| crystal | symmetry | method | result |
|---|---|---|---|
| monoclinic CsEuTaS4 | No. 11 | r²SCAN+rVV10 | magnitude of the Eu quadrupole coupling constant 189 MHz; highest Eu NQR frequency 53.5 MHz; principal EFG component V_zz at the Ta site -11.6 ×10²¹ V/m²; asymmetry parameter η of the Ta EFG tensor 0.55; magnitude of the Ta quadrupole coupling constant 891 MHz; highest Ta NQR frequency 185 MHz |
| RbCu2Sc3Te6 | C2/m | r²SCAN+rVV10 | magnitude of the Cu quadrupole coupling constant 7.38 MHz; highest Cu NQR frequency 3.89 MHz |
| monoclinic Li3Ni2SbO6 | No. 12 | r²SCAN+U | magnitude of the Sb quadrupole coupling constant 33.4 MHz; highest Sb NQR frequency 9.08 MHz |
| perovskite rubidium copper trifluoride | No. 140 | r²SCAN+U | magnitude of the Cu quadrupole coupling constant 107 MHz; highest Cu NQR frequency 55.3 MHz |